Simulation summary

Au₅Zn₂ in C2/c / r2SCAN / D(E_F) with spin-orbit interaction 0.24 per eV per atom
Au₂Ca₆In in Immm / r2SCAN / D(E_F) with spin-orbit interaction 0.63 per eV per atom